First-principles data

Compound	Symmetry	Theory	Remark	Absorption threshold for vertical transitions at α = 1 μm⁻¹ [eV]	Calculated E$_{onset}$ − E$_g$ [eV]	Absorption threshold for vertical transitions at α = 10 μm⁻¹ [eV]	Direct contribution to the absorption coefficient at 589 nm [per μm]	Ideal solar cell efficiency for a 0.5 μm thick absorber with direct absorption only [%]
SrCaF$_4$	P4/mmm	r2SCAN shifted to the HSE06 gap	-	9.25	0.19	9.85	0.00	0.0
Bi2MnF8	C2/m	r2SCAN+U shifted to the HSE06 gap	-	5.83	0.75	6.43	0.00	0.0
K$_4$Zr$_5$O$_{12}$	P-3m1	r2SCAN shifted to the HSE06 gap	-	5.48	0.84	5.73	0.00	0.0
RbTl$_2$SmBr$_6$	R3	r2SCAN+rVV10 shifted to the HSE06 gap	4f levels left out	4.88	0.16	4.91	0.00	0.0
CsGe2Cl5	I4/mcm	r2SCAN+rVV10 shifted to the HSE06 gap	-	3.71	0.08	3.89	0.00	0.5
C$_{12}$H$_{13}$ClO	Cc	r2SCAN+rVV10 shifted to the HSE06 gap	-	3.80	0.00	3.85	0.00	0.2
K$_2$Cd$_2$Si$_2$O$_7$	P-31m	r2SCAN shifted to the HSE06 gap	-	5.53	1.14	6.13	0.00	0.0
CsRbGa$_2$Cl$_8$	R-3	r2SCAN+rVV10 shifted to the HSE06 gap	-	6.28	0.06	6.67	0.00	0.0
LiCr$_2$SbO$_6$	R3	r2SCAN+U shifted to the HSE06 gap	-	4.27	0.13	4.52	0.00	0.0
NiV(PO$_4$)$_2$	P2$_1$/m	r2SCAN+U shifted to the HSE06 gap	-	3.00	0.06	3.88	0.00	4.1
Sr$_3$LuCrO$_6$	R-3c	r2SCAN+U shifted to the HSE06 gap	-	4.82	0.02	4.91	0.00	0.0
Rb$_2$LiSrCl$_5$	Cmc2$_1$	r2SCAN+rVV10 shifted to the HSE06 gap	-	6.56	0.08	7.53	0.00	0.0